crystal; system; method; remark; result
(0001)-oriented α-Al2O3 with a hydroxylated surface (15.3 bridging OH sites/nm²); band of the O-H stretch of hydrogen-bonded OH bonded to two Al and Hf (2 modes per cell) at the reacting site after the step O-H* + HfI4 → O-HfI3* + HI, in-plane cell area of 1.4 nm²; r2SCAN+rVV10; "such values missed their lab check in r2SCAN+rVV10; the product may have lower forms"; "min. harmonic freq. in the band 3361 cm^-1; max. harmonic freq. in the band 3384 cm^-1"
Si(110) slab with H atoms on the remaining surface sites; band of the rock of SiH3 bonded to Ge (2 modes per cell) at the reacting site before the step SiH3* → SiH* + H2(g) (at two bonded surface atoms (Ge-SiH3 and Ge-H)), in-plane cell area of 1.3 nm²; r2SCAN+rVV10; -; "min. harmonic freq. in the band 509 cm^-1; max. harmonic freq. in the band 524 cm^-1"
α-cristobalite SiO2(101) with 4.9 single silanols per nm²; "band of the Si-O stretch of OH bonded to Si (mixed with the bend of OH bonded to Si; motion of the slab's own bonds; the lower in wavenumber of 2 such; 2 modes per cell) at the reacting site before the step O-MoCl4* + H2O → O-MoCl3(OH)* + HCl (earlier: MoCl5 binds at O-H and loses Cl as HCl), 1.6 nm² cell"; r2SCAN+rVV10; such values missed their lab check in r2SCAN+rVV10; "min. harmonic freq. in the band 898 cm^-1; max. harmonic freq. in the band 907 cm^-1"
β-Si3N4(0001) with surface densities of 6.0 nm⁻² for NH2 and 6.0 nm⁻² for NH; band of the symmetric N-H stretch of weakly hydrogen-bonded NH2 bonded to Si (2 modes per cell) at the reacting site after the step N-H* + Hf(MeCp)2Me(OMe) → N-Hf(MeCp)2(OMe)* + CH4, in-plane cell area of 1.5 nm²; r2SCAN+rVV10; "such values missed their lab check in r2SCAN+rVV10; the product may have lower forms"; "min. harmonic freq. in the band 3466 cm^-1; max. harmonic freq. in the band 3496 cm^-1; vibrational wavenumber (harmonic, probing field normal to the surface) 3481 cm^-1; ν̃_harm for in-plane polarised light 3489 cm^-1"
AlN(10-10), with one OH on each top Al and one H on each top N; band of the N-H stretch of weakly hydrogen-bonded NH bonded to three Al (6 modes per cell), 0.9 nm² cell; r2SCAN+rVV10; -; "min. harmonic freq. in the band 3332 cm^-1; max. harmonic freq. in the band 3337 cm^-1"